According to r2SCAN, Re at the Σ3 (111)[1-10] symmetric tilt grain boundary in bcc W (one solute atom per 0.70 nm²) (remark: this method missed its lab check) has a solute binding energy at the most stable site relative to a substitutional site in bulk W, negative if bound of -0.73 eV.